BiRuSe (No. 14) by r2SCAN+rVV10 -> elongation of the Wulff shape 1.03, flatness of the equilibrium crystal shape 1.03, fraction of the Wulff shape covered by the predominant {hkl} family 19 %, Wulff-averaged surface energy 1.26 J/m², formation energy E_f of 5 nm NPs -0.107 eV/atom, ECS sphericity 0.94
Ag2MnSnTe4 (No. 121) by r2SCAN meta-GGA -> theoretical VBM–CBM gap 0.32 eV